Si substituting for Ti at the coincidence interface of C54 TiSi2(001) with Ru(0001), one antisite atom per 0.79 nm², matched at 1:3 surface cells, rotated by 29.9°, Ru strained by 2% and 1.4%, with a the shortest axis and c the longest | r2SCAN (remark: not checked against measurements; an idealized interface, with no sites tried inside the Ru) | min E_seg vs. substitutional solute in bulk TiSi₂ (E_seg < 0: segregation favored): -2.65 eV